At the DFT-r2SCAN level, Pd at the Ru position (Pd_Ru) in RuIr3Co3 (P6_3/m) (site fraction 1/4) shows a density of states within about 0.4 eV of the Fermi level of 1.043 states/eV per atom, a spin polarisation near the Fermi level of -2.82 %, a net spin moment of the cell of 29.33 μB and a largest spin moment on one atom of 2.014 μB.